Calculated properties

Calculations on a surface Pt atom (bonded to 9 Pt, and to C of the adsorbate; 0.2 Å above the adsorbate-free surface's top heavy atom; one of 3 alike) beside the adsorbed product of the step Ru(dmbd)(CO)3 → C9H9O3Ru* + H* (Ru(dmbd)(CO)3 dissociates at a C-H bond of one of the diene's methyls; dmbd = 2,3-dimethylbutadiene) on adsorbate-free Pt (111) facet (0.94 nm⁻² coverage) with PBEsol ΔSCF on r2SCAN+rVV10 geometries (remark: its lab check passed, but had no case like this; the program warned about the relaxation's electronic state; the product may have lower forms) yield a Pt 4f7/2 binding energy (referenced to the Fermi level, calibrated to one measured line) of 71.53 eV and a ΔBE(Pt 4f7/2) vs. the substrate peak of 0.47 eV.